BeLi<sub>2</sub>GeS<sub>4</sub> in C222<sub>1</sub>, orthorhombic by r²SCAN → volume 19 Å³ per atom
SrNiO3 in C2/c by rev-vdW-DF2 → volume 12 Å³ per atom
Na9CoGe6O18 in R3, no spin by r2SCAN+rVV10 → volume 12 Å³ per atom
AgLaO<sub>2</sub> in R-3m, rhombohedral by r2SCANh → volume 19 Å³ per atom